r2SCAN+rVV10 predicts that O2/α-Al2O3(1-102) (clean surface) (coverage 0.82 × 10¹⁴ cm⁻², molecular state) has a shortest bond from adsorbate O to surface Al of 2.29 Å and a largest change in O-O bond length on adsorption of 0.000 Å.